[G0W0 from r²SCAN] Li3AlGeO5 in Pna21: calculated electronic energy gap E_g in the G0W0 approximation = 7.60 eV